Calculated properties

* Ca<sub>2</sub>NNa<sub>2</sub> (R-3m, No. 166): r²SCAN+rVV10 density 1.63 g/cm³, energy above competing phases 10 meV/atom, cohesive energy 2.85 eV/atom, states at Fermi level 0.34 per eV per atom
* GaO<sub>3</sub>Rh (P6<sub>3</sub>/mmc, No. 194): DFT-r2SCAN density 7.05 g/cm³, energy above competing phases -12 meV/atom, cohesive energy 4.86 eV/atom
* Ga<sub>2</sub>O<sub>9</sub>Pd<sub>3</sub> (C2/m, No. 12): DFT-r2SCAN density 5.25 g/cm³, energy above competing phases 21 meV/atom, cohesive energy 4.12 eV/atom
* IrRh<sub>3</sub>Sc<sub>4</sub> (P4/mmm, No. 123): DFT-r2SCAN density 8.54 g/cm³, energy above competing phases 1 meV/atom, cohesive energy 6.04 eV/atom, states at Fermi level 0.25 per eV per atom
* AlAu<sub>2</sub>CoO<sub>4</sub> (P2/m, No. 10): DFT-r2SCAN density 10.23 g/cm³, energy above competing phases 5 meV/atom, cohesive energy 4.80 eV/atom
* CsSe<sub>2</sub>V (C2/c, No. 15): DFT-r2SCAN density 4.31 g/cm³, energy above competing phases 55 meV/atom, cohesive energy 3.79 eV/atom
* FeMn<sub>2</sub>N<sub>12</sub>Sn<sub>6</sub>Zn<sub>3</sub> (I-4, No. 82): DFT-r2SCAN density 6.27 g/cm³, energy above competing phases 87 meV/atom, cohesive energy 3.91 eV/atom, states at Fermi level 0.16 per eV per atom
* VCoB (P-62m): DFT-PBEsol density 7.23 g/cm³, energy above competing phases 22 meV/atom, states at Fermi level 0.85 per eV per atom